Calculated properties

the reaction CF3C(O)O* → CF3CO* + O* on Rh(100)
functional: rev-vdW-DF2
remark: this method missed its lab check
activation barrier relative to the adsorbed reactant: 0.74 eV

elementary step Al(C$_{2}$H$_{5}$)Br* → Al(C$_{2}$H$_{5}$)* + Br* on D0₂₃-type ZrAl$_{3}$(110) with Al termination
functional: RPBE//rev-vdW-DF2
activation barrier relative to the adsorbed reactant: 0.05 eV